- rock-salt SnAs [Fm-3m]: DFT-PBEsol bulk elastic modulus 74 GPa
- alpha-Sn, +2% strain along the [111] axis, no transverse cell relaxation: PET-OMat-S (machine-learned potential) minimum optical phonon frequency ω_min at the Γ point (imaginary modes negative) 172.5 cm⁻¹